Computed values

surface-bound SiH3I on silicon-terminated Mo3Si(110); detailed balance with unit sticking on r²SCAN+rVV10//rev-vdW-DF2 (remark: the same calculation in rev-vdW-DF2 missed its lab check on binding energies; some starts fell apart, so it may be short-lived); log10 of the desorption rate constant in s⁻¹ at 200 °C: -2.2; log10 of the desorption rate constant in s⁻¹ at 300 °C: 1.2; log10 of the desorption rate constant in s⁻¹ at 400 °C: 3.5
surface-bound CH3Cl on silicon-terminated NbSi2(10-12); detailed balance with unit sticking on optB88-vdW//rev-vdW-DF2 (remark: the same calculation in rev-vdW-DF2 missed its lab check on binding energies); log10 of the desorption rate constant in s⁻¹ at 200 °C: 11.3; log10 of the desorption rate constant in s⁻¹ at 300 °C: 11.9; log10 of the desorption rate constant in s⁻¹ at 400 °C: 12.3
SiH3CH3 adsorbed on Ni/Si-terminated NiSi(111); detailed balance with unit sticking on r²SCAN+rVV10//rev-vdW-DF2 (remark: the same calculation in rev-vdW-DF2 missed its lab check on binding energies); log10 of the desorption rate constant in s⁻¹ at 200 °C: 10.7; log10 of the desorption rate constant in s⁻¹ at 300 °C: 11.3; log10 of the desorption rate constant in s⁻¹ at 400 °C: 11.8
SiCl4(ads) on Ti5Si3(0001) with Si/Ti termination; detailed balance with unit sticking on rev-vdW-DF2 (remark: this method missed its lab check on binding energies; the program warned about an electronic state; some starts fell apart, so it may be short-lived); log10 of the desorption rate constant in s⁻¹ at 200 °C: -8.3; log10 of the desorption rate constant in s⁻¹ at 300 °C: -4.1; log10 of the desorption rate constant in s⁻¹ at 400 °C: -1.2
CH3 adsorbed on Si-terminated C49-TiSi2(021) (axes a < c < b); detailed balance with unit sticking on r²SCAN+rVV10//rev-vdW-DF2 (remark: the same calculation in rev-vdW-DF2 missed its lab check on binding energies); log10 of the desorption rate constant in s⁻¹ at 200 °C: -10.7; log10 of the desorption rate constant in s⁻¹ at 300 °C: -6.0; log10 of the desorption rate constant in s⁻¹ at 400 °C: -2.7
AlCl3(ads) on NiAl(110) with Al/Ni termination; detailed balance with unit sticking on r²SCAN+rVV10//rev-vdW-DF2 (remark: the same calculation in rev-vdW-DF2 missed its lab check on binding energies); log10 of the desorption rate constant in s⁻¹ at 200 °C: -2.4; log10 of the desorption rate constant in s⁻¹ at 300 °C: 0.8; log10 of the desorption rate constant in s⁻¹ at 400 °C: 3.0
CH3CH2CH2CH3(ads) on CoSi(100) with Co/Si termination; detailed balance with unit sticking on rev-vdW-DF2 (remark: this method missed its lab check on binding energies); log10 of the desorption rate constant in s⁻¹ at 200 °C: 10.1; log10 of the desorption rate constant in s⁻¹ at 300 °C: 11.0; log10 of the desorption rate constant in s⁻¹ at 400 °C: 11.7
CH3OH adsorbed on Si-terminated Mo5Si3(110); detailed balance with unit sticking on r²SCAN+rVV10//rev-vdW-DF2 (remark: the same calculation in rev-vdW-DF2 missed its lab check on binding energies); log10 of the desorption rate constant in s⁻¹ at 200 °C: 9.2; log10 of the desorption rate constant in s⁻¹ at 300 °C: 10.4; log10 of the desorption rate constant in s⁻¹ at 400 °C: 11.3